DFT results

When a freestanding HfO₂ membrane with (001) faces and 6 cation layers, derived from the tetragonal P42/nmc polymorph (Miller indices referred to a 3.6 × 3.6 × 5.2 Å cell, NH substituted for O, 1 per 25 Å² surface cell on each side) is calculated with r2SCAN+rVV10 (remark: not checked against measurements; it may have no barrier to the lower form; only metastable), the surface stress along the cell's 5.04 Å edge (positive if tensile) is 1.52 N/m, the surface stress perpendicular to the cell's 5.04 Å edge (positive if tensile) is 1.52 N/m and the magnitude of the shear surface stress along the cell's 5.04 Å edge is 5.65 N/m.